Simulation summary

optB86b-vdW on r2SCAN geometries predicts that manganese diffusing interstitially in Ta4N5 (I4/m) has a m_Mn, lowest-energy state of 3.53 μ_B.